DFT results

When CaRhSi2 in Cmcm is calculated with DFT-PBEsol, the formation enthalpy is -0.77 eV/atom.
When Cs2RbCuS2 in C2/c is calculated with r2SCAN+rVV10, the formation enthalpy is -1.09 eV/atom.
We ran r2SCAN+rVV10 on Cs2LiRhF6 in P-3m1 and found that its formation enthalpy is -2.69 eV/atom.
We ran DFT (r2SCAN) on BiTh2N2 in I4/mmm and found that its formation enthalpy is -1.73 eV/atom.
When Tl2Hg(SeO3)2 in R-3m is calculated with DFT (r2SCAN), the formation enthalpy is -0.81 eV/atom.
When Ac2Zr3O9 in Pmma is calculated with PBE0, the formation enthalpy is -3.61 eV/atom.
When KLi3Se2 in P-3m1 is calculated with r2SCAN+rVV10, the formation enthalpy is -1.38 eV/atom.
We ran DFT (r2SCAN) on Ag3In in P63/mmc and found that its formation enthalpy is -0.05 eV/atom.